First-principles data

With HSE06 hybrid DFT, we obtain for KInW2O8 (P-3m1) a lattice constant a of 5.866 Å and a lattice constant c of 7.382 Å. Calculations on hexagonal YScCTe (P63mc) with PET-OMAD-S (machine-learned potential) (remark: without LO-TO splitting) yield a top optical phonon of 458 cm⁻¹. With DFT (PBEsol), we obtain for a Sc-for-Y substitution (Sc_Y) (site 2 of 2) in tetragonal Y3Pd12In (P4/mmm) (1 in 6) a substitution energy of 0.04 eV. With HSE06 hybrid DFT, we obtain for a Br-for-Te substitution (Br_Te) in trigonal Ca2TeCl2 (P-3m1) (1 in 6) (remark: doubtful: the k-mesh, or the interpolation on it, may be too coarse) a net spin moment of the cell of 0.500 μB and a largest spin moment on one atom of 0.016 μB. With HISS, we obtain for the (010) facet of orthorhombic ordered Ga0.5Al0.5As0.5Sb0.5 (Pmm2) (10.5 Å film) an electron affinity of 4.12 eV. Calculations on an Ag-for-K substitution (Ag_K) (site 1 of 2) in monoclinic K2PbZrSe4 (P2/m) (1 in 8) with optB88-vdW (remark: doubtful: it includes the strain energy of another functional's geometry) yield a substitution energy of 2.85 eV. With DFT-LDA, we obtain for the (100) facet of tetragonal Zn2SiO4 (I-42m) (9.4 Å film) (remark: doubtful: it includes the strain energy of another functional's geometry) a surface energy of 1.04 J/m². Calculations on an ultrathin sheet of trigonal PbClI (P3m1) (4 layers) with HSE06 hybrid DFT (remark: doubtful) yield an electron affinity of 3.58 eV. Calculations on a slab model of the (110) surface of VIr8 (about 11 Å thick ({100} on the underlying cubic axes), with Co for the outermost Ir) with r2SCAN meta-GGA (remark: doubtful) yield a calculated band gap of 0.00 eV. Calculations on tetragonal Sc2TiZnN (P4/mmm) with DFT (PBEsol) yield a density of states within about 0.4 eV of the Fermi level of 0.593 states/eV per atom. Calculations on NaLiMgTe2 (Cm) with DFT (PBEsol) yield a bulk modulus of 25 GPa. Calculations on ScMo2In4 (I4/mmm) with HISS yield a calculated band gap of 0.00 eV. Calculations on the (001) surface of YNi4As2 (P42/mnm) (3.7 Å film) with PBEsol+DMFT yield a calculated band gap of 0.00 eV. With HSE06 hybrid DFT, we obtain for the (110) facet of tetragonal ordered Ta0.5Nb0.5W0.5Mo0.5 (P4mm) (9.0 Å film) a density of states within about 0.2 eV of the Fermi level of 0.700 states/eV per atom. With rev-vdW-DF2, we obtain for the (110) surface of Rh5Cu (P4/mmm) (7.6 Å film) (remark: doubtful: it includes the strain energy of another functional's geometry) a surface energy of 2.67 J/m². With DFT (PBEsol), we obtain for the (100) surface of RhPd4Ni4 (I4/mmm) (7.9 Å film) a surface energy of 2.14 J/m². With HSE06 hybrid DFT, we obtain for tetragonal Cs2NiBrCl5 (I4mm) a calculated widest gap near the Fermi level of 4.747 eV and a calculated gap between filled and empty levels of 1.527 eV. With HSE06 hybrid DFT, we obtain for Mg3SbAs5 (Cc) a calculated band gap of 0.31 eV. With r2SCAN meta-GGA, we obtain for orthorhombic NbPd5Ag2 (Fmmm) a density of states within about 0.4 eV of the Fermi level of 0.447 states/eV per atom. Calculations on the (100) facet of tetragonal ordered HgSe0.2Te0.8 (I-4) (20.3 Å film) with DFT (PBEsol) yield a surface energy of 0.28 J/m². With DFT (PBEsol), we obtain for the (001) facet of orthorhombic CaAuAl2 (Cmcm) (14.0 Å film) a density of states within about 0.2 eV of the Fermi level of 0.577 states/eV per atom. Calculations on Al substituting for Zn (site 2 of 3) in Mg2Zn5O7 (R-3m) (20% Al) with DFT (PBEsol) yield a calculated gap between filled and empty levels of 0.000 eV. With HSE06 hybrid DFT, we obtain for a Hf-for-Zr substitution (Hf_Zr) (site 1 of 2) in orthorhombic ZrNiSi (Imm2) (1 in 8) (remark: doubtful: it includes the strain energy of another functional's geometry) a substitution energy of 0.17 eV. Calculations on tetragonal BaIr4Ge6 (I-42m) with SevenNet-0 (machine-learned potential) yield an energy of formation of -0.45 eV per atom.